CoBiS [Pmn21], +0.75% biaxial strain in the (010) plane
functional: GGA-PBEsol
calculated band gap: 0.00 eV